DFT results

crystal  space group  functional  mean atomic volume [Å^3/atom]
rhombohedral YScO₂  No. 166  PBEsol  16.3
tetragonal BaAuIn₂Si  No. 107  PET-OMat-S (machine-learned potential)  26.0